Calculated properties

[r²SCAN] cubic IrRu3Sc4 [Im-3m, No. 229]: density = 8.540 g/cm³, mean distance to the nearest neighbour = 2.773 Å, lattice constant a = 6.404 Å, mean distance from Ir to its 8 nearest neighbours = 2.773 Å, mean distance from Ru to its 8 nearest neighbours = 2.773 Å
[DFT-LDA] trigonal OSe2Sr3 [P-3m1, No. 164]: volume = 24.1 Å³/atom
[r²SCAN] NiCu2 [P-3m1]: lattice constant a = 2.493 Å, lattice constant c = 6.143 Å, density = 9.332 g/cm³, mean distance to the nearest neighbour = 2.489 Å, shortest distance from Ni to its first shell of neighbours = 2.489 Å, longest distance from Ni to its first shell of neighbours = 2.493 Å
[BLYP] trigonal BaS6Ta2 [P-31m, No. 162]: calculated smallest direct gap = 1.494 eV
[HSE] In3GaP2Sb2 [C2]: volume = 28.4 Å³/atom
[OFR2] α-CTa2 [P-3m1, No. 164], +2.4% shear strain between [11-20] and [1-100] (remark: doubtful): mean Fermi velocity = 4.182 10⁵ m/s
[PET-OMat-S+D3(BJ) (machine-learned potential)] cubic AgSbSn [F-43m, No. 216], +1.5% uniaxial strain along [001] (remark: without LO-TO splitting): highest zone-center phonon = 116 cm-1
[PET-MAD-S 1.6 (machine-learned potential)] MgSnN2 [I-42d], -1% uniaxial strain along [100]: energy relative to the unstrained cell = 0.392 meV/atom, uniaxial stress, positive in tension = -0.914 GPa
[PET-MAD-S 1.6 (machine-learned potential)] rhombohedral AlAs2Ga3P2 [R3m, No. 160]: volume = 21.5 Å³/atom
[DFT-LDA] orthorhombic Cd2S3Se2Zn3 [Imm2, No. 44], +2% biaxial strain in the (010) plane: energy relative to the unstrained cell = 6.623 meV/atom, mean in-plane stress, positive in tension = 2.391 GPa
[DFT-LDA] NbIrSn [F-43m]: formation energy = -0.55 eV/atom
[r²SCAN] monoclinic Ga4La2MgNi4Sc [C2/m, No. 12]: bulk modulus = 91 GPa
[GGA-PBEsol] cubic CaIn2O4 [Fd-3m, No. 227]: electron effective mass = 0.30 m_e
[GGA-PBEsol] ThCr2Si2-type Co2LaP2, at 6 GPa: lowest optical phonon at the zone centre (negative if imaginary) = 137.0 cm⁻¹
[HSE] B2 HK: calculated band gap = 3.16 eV
[MS0] monoclinic LuO8Ta2Y [C2, No. 5]: volume = 12.1 Å³/atom